AgAu2PSe4 (space group I222), at a pressure of 1.5 GPa by r²SCAN -> minimum optical phonon frequency ω_min at the Γ point (imaginary modes negative) -46.38 cm^-1
Si7C (space group Amm2), +1.12% shear strain between [100] and [001] by HSE06 -> minimum optical phonon frequency ω_min at the Γ point (imaginary modes negative) 97.81 cm^-1